Calculated properties

Crystal; Theory; Result
Nb (110) (Im-3m)/TiNiSn (110) (F-43m) interface; r2SCAN+rVV10; "minimum interfacial distance 2.58 Å; interfacial dipole 0.237 eV"
GaS (0001) (P63/mmc)/MgS (100) (Fm-3m) interface; r2SCAN+rVV10; "work of separation (WoS) 0.244 J/m²; minimum interfacial distance 3.51 Å; interfacial dipole -0.0669 eV"
CdCl2 on MoO3; r2SCAN+rVV10; interfacial dipole -0.0124 eV
W0.25Mo0.75Se2/GaTe vdW heterojunction; r2SCAN+rVV10 with HSE06 band edges; E_c(top layer) - E_c(bottom layer) -0.199 eV